Calculated properties

TaGa3 [I4/mmm]; LDA; DOS within ~0.2 eV of EF 0.179 states/eV per atom
tetragonal monostrontium ruthenate [I4/mcm]; MS2; DOS within ~0.2 eV of EF 0.266 states/eV per atom; spin polarization near the Fermi level -76.47 %; maximum local spin moment 1.358 Bohr magnetons; vs experiment: SrRuO3 (perovskite, Pnma): ordered moment 1.4 μB (for Ru, neutron diffraction)
tetragonal YTiGe [P4/nmm], -2.4% isotropic strain within the (001) plane; PBEsol; DOS within ~0.2 eV of EF 1.089 states/eV per atom; strain energy 16.05 meV/atom; mean in-plane stress σ∥ (positive = tensile) -4.970 GPa
NiAs-type AuSn; PBE; DOS within ~0.2 eV of EF 0.326 states/eV per atom; mean carrier speed at the Fermi energy 11.52 10⁵ m/s
Ga2NP [P-6m2]; rev-vdW-DF2 (remark: doubtful); DOS within ~0.2 eV of EF 0.068 states/eV per atom
hexagonal BiTaSe4 [P-6m2], keeping the BiTaS4 lattice; LAK; DOS within ~0.2 eV of EF 0.699 states/eV per atom
trigonal In2AuSn [P3m1]; PBE; DOS within ~0.2 eV of EF 0.487 states/eV per atom
monoclinic W3Ta [P2/m], keeping the W3Mo lattice; RPBE; DOS within ~0.2 eV of EF 0.343 states/eV per atom; mean carrier speed at the Fermi energy 7.776 10⁵ m/s
GdCo3B2 [P6/mmm]; PBEsol; DOS within ~0.2 eV of EF 0.562 states/eV per atom; spin polarization near the Fermi level -1.55 %; maximum local spin moment 6.785 Bohr magnetons
Sc2YN3 [I4/mmm], on the lattice of Sc2InN3; PBEsol; DOS within ~0.2 eV of EF 0.033 states/eV per atom
TiPdGe [P-62m], -1.5% biaxial strain in the (0001) plane; PBE; DOS within ~0.2 eV of EF 0.548 states/eV per atom; strain energy 4.414 meV/atom; mean in-plane stress σ∥ (positive = tensile) -2.869 GPa
TaMoC2 [R-3m]; SCAN; DOS within ~0.2 eV of EF 0.429 states/eV per atom; mean carrier speed at the Fermi energy 5.911 10⁵ m/s
LiTa2S4, ultrathin sheet; PBE; DOS within ~0.2 eV of EF 0.343 states/eV per atom
hexagonal Ni2SbBr [P-6m2]; PBE; DOS within ~0.2 eV of EF 0.531 states/eV per atom; mean carrier speed at the Fermi energy 3.999 10⁵ m/s
tetragonal CoNi2Si6 [I4/mmm], +2.25% [001]/[100] shear strain; PBE; DOS within ~0.2 eV of EF 0.173 states/eV per atom; strain energy 2.058 meV/atom; τ 2.225 GPa
cubic LiIn [Fd-3m]; WC; DOS within ~0.2 eV of EF 0.206 states/eV per atom; mean carrier speed at the Fermi energy 6.357 10⁵ m/s
monoclinic ordered Hf0.25Ti0.75Si [Pm], +2.4% [001] uniaxial strain; PBEsol; DOS within ~0.2 eV of EF 0.306 states/eV per atom; strain energy 4.521 meV/atom; uniaxial stress (+ tensile, − compressive) 4.054 GPa
hexagonal SnMoSe4 [P-6m2]; rVV10; DOS within ~0.2 eV of EF 0.324 states/eV per atom
rhombohedral SnSi4C3Ge2 [R3m]; GFN1-xTB (tight binding); DOS within ~0.2 eV of EF 0.165 states/eV per atom
trigonal TiVS3Se [P3m1]; LDA; DOS within ~0.2 eV of EF 0.653 states/eV per atom; maximum local spin moment 0.004 Bohr magnetons; spin polarization near the Fermi level -7.30 %
trigonal ZrPt2Se6 [P-3m1], +1.2% isotropic strain within the (0001) plane; rev-vdW-DF2; DOS within ~0.2 eV of EF 0.169 states/eV per atom; strain energy 3.008 meV/atom; mean in-plane stress σ∥ (positive = tensile) 1.833 GPa
monoclinic NaLiSn4As4 [P2/m], +0.8% isotropic strain within the (001) plane; r²SCAN; DOS within ~0.2 eV of EF 0.289 states/eV per atom; strain energy 1.186 meV/atom; mean in-plane stress σ∥ (positive = tensile) 0.862 GPa
monoclinic TaIr2NiSi4 [Pm]; r²SCAN; DOS within ~0.2 eV of EF 0.389 states/eV per atom
beta-brass (CuZn) [Pm-3m]; PBEsol+SOC; DOS within ~0.2 eV of EF 0.242 states/eV per atom; mean carrier speed at the Fermi energy 13.46 10⁵ m/s
tetragonal Ca2Cd6SiGe [P4mm], -2.4% [001] uniaxial strain, lateral dimensions fixed; PBEsol (remark: doubtful); DOS within ~0.2 eV of EF 0.329 states/eV per atom; strain energy 4.240 meV/atom
gamma-TiCu; LAK; DOS within ~0.2 eV of EF 0.536 states/eV per atom; mean carrier speed at the Fermi energy 3.926 10⁵ m/s
hcp yttrium [P63/mmc]; WC; DOS within ~0.2 eV of EF 1.991 states/eV per atom; mean carrier speed at the Fermi energy 2.563 10⁵ m/s
trigonal Ge2Ga2Se5 [P-3m1]; rev-vdW-DF2; DOS within ~0.2 eV of EF 0.182 states/eV per atom
hexagonal TaSiC2 [P63mc]; PBE; DOS within ~0.2 eV of EF 0.346 states/eV per atom
cubic ordered Ta0.75Nb0.25C [Pm-3m]; r2SCAN+D3(BJ)+SOC (remark: doubtful); DOS within ~0.2 eV of EF 0.323 states/eV per atom
monoclinic Pb3Si2C3 [Pm]; PBE+SOC; DOS within ~0.2 eV of EF 0.292 states/eV per atom
rhombohedral ReSSe [R3m]; PBE; DOS within ~0.2 eV of EF 0.688 states/eV per atom; mean carrier speed at the Fermi energy 3.529 10⁵ m/s